We ran DFT-PBEsol on ordered Hf1.5Zr0.5BiP [P3m1, No. 156] (remark: without LO-TO splitting) and found that its highest phonon wavenumber at q = 0 (without LO–TO splitting) is 389 cm-1. We ran DFT-PBEsol on Pb4SnSe2Te3 [I4mm] (remark: without LO-TO splitting) and found that its highest phonon wavenumber at q = 0 (without LO–TO splitting) is 130 cm-1. We ran DFT-PBEsol on Pd5Cu4 [I4/mmm] (remark: without LO-TO splitting) and found that its highest phonon wavenumber at q = 0 (without LO–TO splitting) is 225 cm-1. When MgMoN2 [R-3m, No. 166] is calculated with DFT-PBEsol (remark: without LO-TO splitting), the highest phonon wavenumber at q = 0 (without LO–TO splitting) is 691 cm-1. We ran optB88-vdW on VCuGa2 [P4/mmm, No. 123] (remark: without LO-TO splitting) and found that its highest phonon wavenumber at q = 0 (without LO–TO splitting) is 279 cm-1. We ran AM05 on HfGeO4 [I-4m2, No. 119] (remark: without LO-TO splitting) and found that its highest phonon wavenumber at q = 0 (without LO–TO splitting) is 735 cm-1. When Hf4C3N [Cmmm] is calculated with MACE-MPA-0 (machine-learned potential) (remark: without LO-TO splitting), the highest phonon wavenumber at q = 0 (without LO–TO splitting) is 677 cm-1. We ran DFT-PBEsol on YNi4Ga2Al [R-3m, No. 166] (remark: without LO-TO splitting) and found that its highest phonon wavenumber at q = 0 (without LO–TO splitting) is 404 cm-1. When HfW3N4 [C2/m, No. 12] is calculated with PET-MAD-S 1.6 (machine-learned potential) (remark: without LO-TO splitting), the highest phonon wavenumber at q = 0 (without LO–TO splitting) is 621 cm-1. We ran MACE-MPA-0 (machine-learned potential) on Zr4ZnCdC [P-1] (remark: without LO-TO splitting) and found that its highest phonon wavenumber at q = 0 (without LO–TO splitting) is 453 cm-1. We ran DFT-PBEsol on Mg2AgCl5 [Cmcm, No. 63] (remark: without LO-TO splitting) and found that its highest phonon wavenumber at q = 0 (without LO–TO splitting) is 349 cm-1. We ran SevenNet-0+D3(BJ) (machine-learned potential) on C5H7N3O3 [P21/c] (remark: without LO-TO splitting) and found that its highest phonon wavenumber at q = 0 (without LO–TO splitting) is 3147 cm-1.